Computed values

Zr₈Co₂IrPt intermetallic (P422), 1 + 1 superlattice / vdW-DF2 / density of states within about 0.4 eV of the Fermi level: 1.226 states/eV per atom